wurtzite ZnO, fluorine substituting for oxygen (F<sub>O</sub>), minimum-energy configuration at every charge state by r2SCAN meta-GGA (remark: not checked against measurements) → relaxation volume (charge +1, Fermi level at the valence band top) 6.1 Å³, relaxation volume (charge +1, Fermi level at the conduction band bottom) 7.7 Å³, slope of the formation energy with tensile biaxial strain in the (001) plane (charge +1, Fermi level at the valence band top) -72 meV/%, slope of the formation energy with tensile strain under uniaxial stress along [100] (charge +1, Fermi level at the valence band top) -19 meV/%
Ir (space group Fm-3m, cubic), free-standing (110) slab, 1.09 nm thick,, 8 layers of atoms, upper face decorated with ordered nitrogen adatoms (9.5 nm⁻²), J ∥ [1-10], T = 300 K by PBEsol + non-self-consistent spin-orbit coupling on rescaled r²SCAN geometries (remark: not checked against measurements) → ballistic conductance per width 18.6 G₀/nm, ballistic conductance per cross-sectional area 1.33 ×10¹⁵ S/m², ratio to the bulk's ballistic conductance per area 0.684, ratio to the bulk's conductivity (at the same constant relaxation time) 0.437
clean W(110) surface, reaction [C2H3O2]* + MoCl5 → Cl* + [C2H3O2]MoCl4* at a full inhibitor layer of acetic acid (bound by AcOH → C2H3O2* + ½ H2; 7.4 per nm²), A = 1.48 nm² per cell by r²SCAN+rVV10 → reacting Mo-O distance at the transition state 2.09 Å, reacting Mo-Cl distance at the transition state 2.73 Å, reacting Cl-W distance at the transition state 4.08 Å
gas-phase ion-pair formation e⁻ + AlCl2(hfac) → AlCl2⁺ + hfac⁻ + e⁻, hfac: hexafluoroacetylacetonato by B2GP-PLYP-D3(BJ)//ωB97X-D3(BJ) (remark: not checked against measurements) → thermochemical threshold energy at 0 K 9.71 eV
amorphous In-Ga-Zn-O (In:Ga:Zn = 1:2:1), O atom (bonded to 3 In and 1 Zn; 3.26 Å from the defect) at an O vacancy (charge 0; the missing O was bonded to 1 In, 2 Ga and 1 Zn; nearest metals Ga at 1.6 Å, In at 1.7 Å, Ga at 2.5 Å, Zn at 2.6 Å and In at 3.8 Å) by LAK on r²SCAN geometries (remark: such values missed their lab check; a learned potential made the glass) → quadrupole coupling C_Q of ¹⁷O -3.22 MHz
the gas-phase dissociation Bi(NMe2)3⁻ → Bi(NMe2)2⁻ + NMe2 by ωB97M-V//ωB97X-D3(BJ) (remark: not checked against measurements) → dissociation energy at 0 K 0.73 eV
vacancy-compensated Mg-doped Pca2₁ HfO<sub>2</sub>, Mg on 6.25% of cation sites and vacancies on 3.12% of O sites, single-domain (001) epitaxial film at 0% in-plane biaxial strain, single Hf<sub>30</sub>Mg<sub>2</sub>O<sub>62</sub> SQS, 1 ∥ long axis, 3 ∥ polarization defined relative to the fluorite phase by DFT (PBEsol) (remark: not checked against measurements) → piezoelectric constant e33 -0.80 C/m², piezoelectric constant e31 -0.82 C/m², piezoelectric constant e32 -1.04 C/m², piezoelectric constant e15 -0.01 C/m², piezoelectric constant e24 0.67 C/m²
the gas-phase reaction SiCl3(NEtMe) → SiHCl3 + MeN=CHMe by ωB97M-V//PBE0-D3(BJ) (remark: not checked against measurements) → activation enthalpy at 298 K (one step) 284.4 kJ/mol, Gibbs energy of activation at 298 K and 1 bar (one step) 286 kJ/mol, Gibbs energy of activation at 500 K and 1 bar (one step) 288 kJ/mol, Gibbs energy of activation at 700 K and 1 bar (one step) 289 kJ/mol
Hf<sub>0.5</sub>Zr<sub>0.5</sub>O<sub>2</sub> (polar orthorhombic, No. 29) doped with Gd on 6.25% of cation sites and F on 3.12% of anion sites, stress-free, one Hf<sub>15</sub>Zr<sub>15</sub>Gd<sub>2</sub>O<sub>62</sub>F<sub>2</sub> SQS, homogeneous ferroelectric reversal, oxygen shifting across the cation planes via the Pbcm phase by HSE06 on r²SCAN+rVV10 geometries (remark: 4f levels left out) → computed band gap (at the transition state) 5.68 eV
atomic bromine adsorbed on Al-terminated Al<sub>3</sub>Ti(110) by r²SCAN+rVV10//rev-vdW-DF2 (remark: the same calculation in rev-vdW-DF2 missed its lab check on binding energies) → harmonic free energy of adsorption at 10 Pa (200 °C) -2.31 eV, harmonic free energy of adsorption at 10 Pa (300 °C) -2.11 eV, harmonic free energy of adsorption at 10 Pa (400 °C) -1.91 eV
α-cristobalite SiO2(101) with 4.9 single silanols per nm², surface Si atom (bonded to 3 O, and to Si of the adsorbate; 1.4 Å below the adsorbate-free surface's top heavy atom) beside reacted SiCl2 (turned into Cl2HOSi (with OH from the slab, on Si)), coverage 0.61 per nm² by HSE06 ΔSCF on r²SCAN+rVV10 geometries (remark: its lab check passed, but had no case like this; other products may be lower) → core-level Si 2p3/2 binding energy (from the vacuum level of the adsorbate-free surface, calibrated to one measured line) 107.98 eV, core-level Si 2p3/2 binding-energy shift (relative to the substrate's own line) -0.71 eV
amorphous In-Ga-Zn-O (In:Ga:Zn = 1:3:6), Ga atom (neighbours O at 1.86, 1.87 and 1.93 Å; nearest metal Zn at 3.03 Å; 1.75 Å from the defect) with the most spin in its sphere at an O vacancy (charge +1; the missing O was bonded to 2 Ga and 1 Zn; nearest metals Ga at 1.7 Å, Zn at 2.6 Å, Zn at 3.1 Å, Ga at 3.2 Å and Zn at 3.5 Å) by LAK on r²SCAN geometries (remark: not checked against measurements; a learned potential made the glass; the isotropic part lacks core polarization; this form is never the stable one in HSE06) → isotropic ⁶⁹Ga hyperfine coupling 3420 MHz, principal ⁶⁹Ga hyperfine value (smallest in size) 3340 MHz, principal ⁶⁹Ga hyperfine value (middle in size) 3341 MHz, principal ⁶⁹Ga hyperfine value (largest in size) 3580 MHz
Rh<sub>65</sub>C<sub>35</sub> in amorphous form, prepared by melt quenching, static atoms by PBEsol + Kubo-Greenwood (remark: the same calculation in r2SCAN missed its lab check on glasses; some light atoms bonded to each other; a learned potential made the glass) → residual resistivity 137 μΩ cm
the gas-phase reaction Sb(NHMe)3 → Sb(NHMe)2 + NHMe by PBE0-D3(BJ) (remark: not checked against measurements) → bond dissociation enthalpy at 298 K 246.2 kJ/mol, reaction entropy at 298 K and 1 bar 181 J/(mol K)
Al–Cl scission in adsorbed Al(N(CH<sub>3</sub>)<sub>2</sub>)3Cl yielding surface-bound Al(N(CH<sub>3</sub>)<sub>2</sub>)3 and Cl fragments on Al-terminated γ-TiAl(110) by harmonic transition-state theory on optB88-vdW//rev-vdW-DF2 (remark: the same calculation in rev-vdW-DF2 missed its lab check on barriers) → log10 of the forward rate constant in s⁻¹ (200 °C) 3.8, log10 of the forward rate constant in s⁻¹ (300 °C) 5.5, log10 of the forward rate constant in s⁻¹ (400 °C) 6.8, log10 of the backward rate constant in s⁻¹ (300 °C, per site at unit coverages) 5.6
gaseous SnMe3(acac), name: (acetylacetonato)trimethyltin by binary-encounter-Bethe (BEB) theory on Hartree-Fock orbitals with an ωB97M-V threshold (remark: not checked against measurements) → total electron-impact ionization cross section at 10 eV 0.319 Å², total electron-impact ionization cross section at 12 eV 1.16 Å², total electron-impact ionization cross section at 15 eV 3.00 Å², total electron-impact ionization cross section at 20 eV 8.62 Å², total electron-impact ionization cross section at 30 eV 17.1 Å², total electron-impact ionization cross section at 50 eV 24.5 Å²